Calculated properties

- YAG (Y3Al5O12), interstitial Au atom, growth conditions chosen to minimise the dopant's formation energy, Au chemical potential 0 eV referenced to the element: r2SCAN with HSE06 band edges (remark: a lower state may be missing; an unsure finite-size correction; not checked against measurements) defect formation energy ΔH_D,q (q = +5, E_F = E_V) -0.21 eV, defect formation energy ΔH_D,q (q = +4, E_F = E_V) -0.01 eV, defect formation energy ΔH_D,q (q = +3, E_F = E_V) 0.01 eV